DFT results

## Ir(111), with a quarter layer of O in fcc hollows (2×2), surface Ir atom (bonded to O and 9 Ir, and to Cl of the adsorbate; 1.2 Å below the adsorbate-free surface's top heavy atom; one of 3 alike) beside reacted ClF3 (split into Cl (on Ir) and 3 × F (on Ir)), coverage 0.98 per nm²
RPBE ΔSCF on r²SCAN+rVV10 geometries results
remark: its lab check passed, but had no case like this; other products may be lower
core-level Ir 4f7/2 binding energy (from the Fermi level, calibrated to one measured line): 60.80 eV
core-level Ir 4f7/2 binding-energy shift (relative to the substrate's own line): -0.01 eV